Calculated properties

| compound | space group | system | method | result | experiment |
|---|---|---|---|---|---|
| HfTiO4 | I-4m2 | - | DFT (PBEsol) | lattice constant a 3.894 Å; lattice constant c 10.05 Å; density 6.327 g/cm³; mean distance to the nearest neighbour 1.981 Å; shortest distance between two atoms 1.967 Å | HfTiO4 (Pbcn): density = 7.21 g/cm³ |
| InGaPAs | P3m1 | - | DFT (PBE) | lattice constant a 4.125 Å; lattice constant c 13.64 Å | - |
| Ag3Cd | Pnnm | - | DFT (PBEsol) | lattice constant a 4.977 Å; lattice constant b 9.460 Å; lattice constant c 2.941 Å; density 10.46 g/cm³; mean distance to the nearest neighbour 2.889 Å; shortest distance between two atoms 2.888 Å | - |
| ordered Ga0.5Al0.5P | R3m | Te at the P position (next to 1 Al and 3 Ga), 1/14 substitution | DFT (PBEsol) | lattice constant a 3.879 Å; lattice constant c 19.13 Å; mean distance from the doped site to its 4 nearest neighbours 2.660 Å; change in volume per atom 2.339 % | - |